{"formula": "AlN (10-10) surface, NH2:Al = 1:1 and H:N = 1:1 in the top layer, NH2 on Al and H on N", "case": "reaction N-AlEt2* + NH3 + NH3 → N-AlEt(NH2)* + C2H6 + NH3 (co-reactant's ligand exchange; following N-H* + AlEt3 → N-AlEt2* + C2H6; the grafted Al is bonded to one N and one NH2 of the surface), 0.93 nm² slab cell", "xc": "r2SCAN+rVV10", "remark": "this method missed its lab check on barriers; a higher saddle may lie on the way; a lower path may exist", "transition-state energy relative to the adsorbed state [eV]": 1.76, "energy of the transition state above the separated reactants [eV]": 0.89, "reverse activation energy from the adsorbed products [eV]": 2.43}
{"formula": "single-silanol-terminated (101) surface of α-cristobalite SiO2 with a hydroxyl density of 4.9 nm⁻²", "case": "etch step (*O)3Sn(OH) + HF(g) + H2O(g) → (*O)3SnF + H2O(g) + H2O(g) (HF replacing OH, with H2O as the proton's relay; Sn in place of the reacting Si atom), periodic slab with a lateral area of 1.63 nm²", "xc": "r2SCAN+rVV10", "remark": "this method missed its lab check on barriers; a barrierless path may exist; a higher saddle may lie on the way; a lower adsorbed state, with the proton already passed, may exist; the saddle covers only a later part of the step", "intrinsic activation barrier (referenced to the adsorbed reactants) [eV]": 0.33, "max(E_later − E_earlier) over all pairs of states on the reaction pathway, desorption included [eV]": 1.65}
{"formula": "Si(110):H (1 H per top Si)", "case": "etch step (*Si)(*SiH)SiF2 + HF(g) + H2O(g) → (*SiH)SiF3 + *SiH + H2O(g) (HF breaking the Si-Si back bond, with H2O as the proton's relay; once the site has reacted with 1 HF), periodic slab with a lateral area of 1.25 nm²", "xc": "HSE06-D3(BJ)//r2SCAN+rVV10 with a ωB97M-V cluster correction", "remark": "r2SCAN+rVV10 missed its lab check on barriers", "intrinsic activation barrier (referenced to the adsorbed reactants) [eV]": 0.77, "ΔETS vs. isolated reactants [eV]": 0.01, "reverse activation energy relative to the adsorbed products [eV]": 2.05, "max(E_later − E_earlier) over all pairs of states on the reaction pathway, desorption included [eV]": 0.77}
{"formula": "OH-terminated α-Al2O3(0001) with a bridging-OH coverage of 15.3 per nm²", "case": "reaction O-H* + O-Si(OEt)3* → (O)2Si(OEt)2* + EtOH (later ligand exchange; following O-H* + Si(OEt)4 → O-Si(OEt)3* + EtOH; the grafted Si is bonded to one O of the surface), 1.37 nm² slab cell", "xc": "ωB97M-V//r2SCAN+rVV10", "remark": "r2SCAN+rVV10 missed its lab check on barriers", "Ea [eV]": 1.31, "reverse activation energy from the adsorbed products [eV]": 0.93}
{"formula": "otherwise clean Si(001)-2×1, with its top three layers of Ge", "case": "reaction Cl* + H* → HCl(g) (recombinative desorption) at neighbouring atoms of two dimers in one row (Ge-Cl and Ge-H), 2.36 nm² cell", "xc": "rev-vdW-DF2//r2SCAN+rVV10", "remark": "r2SCAN+rVV10 missed its lab check on barriers; a state with two lone dangling bonds may have a lower, spin-polarized form", "Ea [eV]": 1.05, "max(Ej − Ei) over all states i and later states j of the reaction path, including the desorbed state [eV]": 1.39}
{"formula": "otherwise H-covered 4H-SiC(000-1) with bilayer steps", "case": "reaction SiH2(g) → SiH2* (addition to dangling bonds; the Si atom bridges the two sites) at two neighbouring atoms of a step's edge (bare Si and bare Si), 2.62 nm² cell", "xc": "r2SCAN+rVV10", "remark": "this method missed its lab check on barriers; a spin crossing wasn't calculated; the saddle may be that of another motion", "transition-state energy relative to the adsorbed state [eV]": 0.02, "reverse barrier [eV]": 1.51}
{"formula": "β-Si3N4(0001) with 6.0 OH/nm² and 6.0 NH/nm²", "case": "reaction O-H* + Hf(MeCp)2Me2 → O-Hf(MeCp)2Me* + CH4 (Hf(MeCp)2Me2 = dimethylbis(methylcyclopentadienyl)hafnium), lateral cell area: 1.50 nm²", "xc": "rev-vdW-DF2//r2SCAN+rVV10", "remark": "r2SCAN+rVV10 missed its lab check on barriers; the slab has a lower form", "ΔE‡ (from the adsorbed state) [eV]": 0.44, "saddle-point energy relative to the isolated reactants [eV]": -0.21}